First-principles data

crystal & symmetry & system & functional & E_strained − E_unstrained [meV/atom] & average in-plane normal stress (+ tensile, − compressive) [GPa] \\
\hline
antifluorite Rb₂Se & - & (110) in-plane biaxial strain of +0.8% & r2SCAN+D3(BJ)-ATM & 0.432 & 0.201 \\
Cr₃Co₃Ir₂ & P6̄m2 & (0001) in-plane biaxial strain of +1.6% & PET-MAD-S 1.6 (machine-learned potential) & 7.217 & 5.900 \\